Simulation summary

| formula | system | functional | remark | surface reaction energy ΔE, each adsorbate in its own cell [eV] |
|---|---|---|---|---|
| reaction Ru(dmpd)2* + O* → Ru(CH3C(CH)CHC(CH2)CH3)(dmpd)* + OH* on Ru(10-15) | dmpd: 2,4-dimethylpentadienyl | r²SCAN+rVV10//rev-vdW-DF2 | this method puts whole depositions too far uphill | -1.25 |
| MoO2(CH3)Br* + H* → MoO2Br* + CH4* step on the (321) surface of Mo | - | RPBE//rev-vdW-DF2 | this method puts whole depositions too far uphill | -0.07 |